F4 Mn1 V1 [Cmmm] / r²SCAN+rVV10 / enthalpy of formation: -2.98 eV per atom
Ca1 N1 Na1 [F-43m] / AFQMC on cohesion (against r²SCAN) / cohesive energy correction ΔE_coh from AFQMC: -0.12 eV per atom
MnPt3Sb8 [R-3] / r²SCAN / magnetic moment per atom: 0.00 μB per atom
double perovskite LiLa₂NbO₆ / HSE06 / mean atomic volume: 12.9 Å³ per atom
Au1 Be1 Ga1 Nb5 [Fmmm] / r²SCAN / density ρ: 9.31 g/cm^3 / signed distance to the hull of all other phases (positive above): 24 meV atom⁻¹ / cohesive energy: 5.50 eV per atom / electronic density of states at the Fermi level N(EF): 0.78 per eV per atom
Ba2 Cr1 O6 Ru1 [Fm-3m], start: r²SCAN / G₀W₀@r²SCAN / r2SCAN+G0W0 band gap: 1.35 eV / G0W0/r2SCAN lowest spin-allowed direct bandgap: 1.42 eV / spin splitting of the conduction band edge (r2SCAN+G0W0): 1.02 eV / spin splitting ΔE_VBM (G₀W₀/r²SCAN): 0.36 eV
Ca1 Mg1 Te2 [I-42d] / HSEsol / computed energy gap: 3.50 eV
Cu1 I6 In1 Rb2 [P2₁/c] / r²SCAN+rVV10 / density ρ: 4.93 g/cm^3 / signed distance to the hull of all other phases (positive above): 50 meV atom⁻¹ / cohesive energy: 2.66 eV per atom
Li1 O2 Tl1 [P-4m2] / r²SCAN / enthalpy of formation: -1.25 eV per atom
CsZnSb2 [P4/nmm] / PBE / mean atomic volume: 35.5 Å³ per atom
Al1 Be2 Cl3 F4 [Fmmm] / r²SCAN / density ρ: 2.28 g/cm^3 / signed distance to the hull of all other phases (positive above): 18 meV atom⁻¹ / cohesive energy: 4.66 eV per atom
Ir2TiGa [Fm-3m] / PBE / mean atomic volume: 14.7 Å³ per atom